double perovskite Ba2ScTaO6 (space group Fm-3m), Ta on Sc's site, in the growth that favours it most | r²SCAN with HSE06 band edges | formation energy with Fermi level at valence band top (charge +2) -8.11 eV | formation energy with Fermi level at valence band top (charge +1) -3.67 eV
orthorhombic CaMgB14 (space group Imma), point defect V_B, site 8h at 0 0.14 0.38 | r²SCAN with HSE06 band edges | transition level above valence band (+3/+2) 0.31 eV | transition level below conduction band (+3/+2) 1.46 eV | transition level above valence band (+2/+1) 0.67 eV | transition level below conduction band (+2/+1) 1.10 eV | transition level above valence band (+1/0) 1.04 eV | transition level below conduction band (+1/0) 0.73 eV
SnSeS (space group P63mc), neutral Sn vacancy, Sn-rich | r²SCAN+rVV10 (remark: ends as Se on Sn's site beside a vacancy of Se) | change of net moment 0.0 μB
monoclinic Sr3WO6 (space group P2_1/c), (001) slab, O-terminated, with O and SrW beneath, from the bulk band edges | hybrid DFT (HSE06) | electron affinity 1.78 eV
orthorhombic HfSnO4 (space group Cmmm), (100) slab, O-terminated, with HfSnO2 beneath, from the bulk band edges | hybrid DFT (HSE06) | electron affinity 4.54 eV
orthorhombic YMoC2 (space group Pnma), neutral point defect V_Y, Y-rich | DFT (r2SCAN) | formation energy 5.18 eV
orthorhombic IrPTe (space group Pbca), point defect V_Ir, in the growth that favours it most | r²SCAN with HSE06 band edges (remark: further charges may be stable) | formation energy with Fermi level at valence band top (charge 0) 3.61 eV | formation energy with Fermi level at valence band top (charge -1) 4.44 eV | formation energy with Fermi level at valence band top (charge -2) 5.52 eV | formation energy with Fermi level at valence band top (charge -3) 6.91 eV
monoclinic Sr(SCN)2 (space group C2/c), point defect F_S | DD-RSH-CAM | transition level above valence band (+1/-1) 2.01 eV | transition level below conduction band (+1/-1) 4.51 eV
monoclinic Bi2O2(SO4) (space group C2/c), point defect Zr_Bi | hybrid DFT (HSE06) | transition level above valence band (+1/-1) 3.38 eV | transition level below conduction band (+1/-1) 0.66 eV
trigonal Ge2Sb2Se5 (space group P-3m1), (0001) slab, Se-terminated, with Sb beneath, from the bulk band edges | r²SCAN+rVV10 | electron affinity 4.57 eV
MgO, (B_Mg + N_O) complex | hybrid DFT (HSE06) (remark: B_Mg–N_O(+4) has rearranged away from the named sites; B_Mg–N_O(+4) may not be converged) | binding energy (positive if they attract) (B_Mg(+1) + N_O(+3) → B_Mg–N_O(+4)) 3.41 eV
Ca3GeO0.5N0.5 (space group Pm-3m), random solid solution | DFT (r2SCAN) | mean nearest neighbour distances (Ca–O) 2.39 Å | mean nearest neighbour distances (Ca–N) 2.36 Å
monoclinic CoCr2Se4 (space group C2/m), (20-1) slab, Se-terminated, with Cr beneath, from the bulk band edges | DFT (r2SCAN) | electron affinity 4.99 eV
α-SrSiO3 (space group C2/c), Sr vacancy, site 4c at 0.25 0.25 0, in the growth that favours it most | r²SCAN with HSE06 band edges (remark: further charges may be stable) | formation energy with Fermi level in mid gap 1.99 eV
triclinic Bi7Nb3O18 (space group P1), point defect V_Nb, site 1a at 0.43 0.96 0.41 | r²SCAN with HSE06 band edges (remark: further charges may be stable) | unpaired electrons (charge -1) 2 | unpaired electrons (charge -5) 0.00
tetragonal BaSe3 (space group P-42_1m), point defect Sb_Se, site 2c at 0 0.5 0.17 | r²SCAN+rVV10 with HSE06 band edges | transition level above valence band (+1/0) 0.51 eV | transition level below conduction band (+1/0) 1.40 eV | transition level above valence band (0/-1) 0.89 eV | transition level below conduction band (0/-1) 1.02 eV
orthorhombic CsBF4 (space group Pnma), point defect Sr_Cs, in the growth that favours it most | r²SCAN with HSE06 band edges (remark: further charges may be stable) | formation energy with Fermi level in mid gap -0.68 eV
orthorhombic Sr3SiO (space group Pnma), (010) slab, terminated by half a plane of Sr, with SrSi beneath, from the bulk band edges | hybrid DFT (HSE06) | ionization energy 2.25 eV
monoclinic Lu2WO6 (space group P2/c), (10-1) slab, terminated by 2 O, with W beneath | DFT (r2SCAN) | surface energy 1.39 J/m2
orthorhombic Bi2W2O9 (space group Pbcn), point defect V_Bi, in the growth that favours it most | r²SCAN with HSE06 band edges (remark: further charges may be stable) | formation energy with Fermi level in mid gap 2.78 eV
pyrite-type CdS2, point defect Br_S | r²SCAN with HSE06 band edges | zero phonon line (electron capture at charge 0) 1.50 eV | relaxation energy (electron capture at charge 0) 0.64 eV | mean phonon energy (electron capture at charge 0) 25 meV | lower bound on the Huang Rhys factor (electron capture at charge 0) 25.6 | classical barrier to nonradiative capture (electron capture at charge 0) 0.29 eV | emission peak if radiative (electron capture at charge 0) 0.86 eV
orthorhombic PbB4O7 (space group Pmn2_1), point defect N_O, site 4b at 0.22 0.87 0.32 | r²SCAN with HSE06 band edges | zero phonon line (electron capture at charge 0) 4.01 eV | relaxation energy (electron capture at charge 0) 1.28 eV | mean phonon energy (electron capture at charge 0) 115 meV | classical barrier to nonradiative capture (electron capture at charge 0) 1.46 eV | emission peak if radiative (electron capture at charge 0) 2.73 eV | emission width at 300 K (electron capture at charge 0) 0.91 eV
cubic NaYRuH6 (space group F-43m), point defect V_Ru | r²SCAN with HSE06 band edges | transition level above valence band (+2/0) 2.18 eV | transition level below conduction band (+2/0) 1.77 eV | transition level above valence band (0/-2) 2.81 eV | transition level below conduction band (0/-2) 1.13 eV
orthorhombic Ta3N5, point defect Ni_Ta, site 8f at 0 0.13 0.56 | r²SCAN with HSE06 band edges (remark: further charges may be stable) | unpaired electrons (charge -1) 0.00 | unpaired electrons (charge -2) 1 | unpaired electrons (charge -3) 2